First-principles data

- monoclinic BeHg₂Te₃ [Cc, monoclinic], temperature: 300: Boltzmann equation in r²SCAN+rVV10 mean lattice thermal conductivity in r2SCAN with dispersion forces at 300 K 0.60 W/(m K), lattice thermal conductivity in its worst direction at 300 K by the Boltzmann equation in r2SCAN 0.58 W/(m K), ratio of the best direction's lattice thermal conductivity to the worst's at 300 K by the Boltzmann equation in r2SCAN 1.27, mean width of the phonons, as a share of their frequency, at 300 K by the Boltzmann equation in r2SCAN 5.10 %, share of the lattice thermal conductivity that is tunnelling between modes at 300 K by the Boltzmann equation in r2SCAN 15.00 %
- tetragonal Sc₆Sb₅Te [P4/mmm, tetragonal]: r²SCAN formation energy -1.2 eV/atom